TiSnO4 (Cmm2) | r²SCAN+rVV10 | bulk modulus 200 GPa
CoIn<sub>4</sub> (P4/mmm) | r²SCAN+rVV10 | bulk modulus 63 GPa
Ca6Zn2In (Immm) | r²SCAN+rVV10 | bulk modulus 28 GPa
CuO<sub>8</sub>W<sub>2</sub>Zn (P1) | r²SCAN+U | bulk modulus 130 GPa
AgSb<sub>2</sub>Tb (P4/nmm) | r²SCAN | bulk modulus 71 GPa
Sr3Nd4O9 (Cc) | r²SCAN+rVV10 | bulk modulus 113 GPa
O<sub>2</sub>RbSc (P6<sub>3</sub>/mmc) | r²SCAN | bulk modulus 106 GPa
AsCuMg (P4/nmm) | r²SCAN | bulk modulus 87 GPa
Hf<sub>3</sub>N<sub>4</sub>Sc<sub>2</sub> (P-3m1) | r²SCAN | bulk modulus 213 GPa
Gd2S3-type Sc2O3 (Pnma), no spin | r²SCAN | bulk modulus 180 GPa; vs lab value: Sc2O3 (Ia-3): bulk modulus 154 GPa
Sc6Ga2N (Fm-3m) | r²SCAN | bulk modulus 85 GPa
Cd<sub>3</sub>O<sub>8</sub>P<sub>2</sub> (P2<sub>1</sub>/c) | r²SCAN+rVV10 | bulk modulus 87 GPa
Ag<sub>2</sub>CdS<sub>2</sub>Se<sub>2</sub>Sn (C2) | r²SCAN | bulk modulus 52 GPa
HfN<sub>4</sub>Ti<sub>2</sub> (Cmcm) | r²SCAN+rVV10 | bulk modulus 273 GPa
CuLi<sub>4</sub>Ni<sub>3</sub>O<sub>16</sub>P<sub>4</sub> (Pm) | r²SCAN+U | bulk modulus 106 GPa
TlAlSiO4 (Pnma) | r²SCAN | bulk modulus 64 GPa